We ran DFT (r2SCAN) on the hexagonal TlBr (11-20) surface in P63/mmc (11.2 Å thick film) and found that its specific surface energy is 0.16 J/m². We ran PET-MAD-S 1.6 (machine-learned potential) on MgCd3Hf4Pt6 in Pm and found that its E_form is -0.82 eV per atom.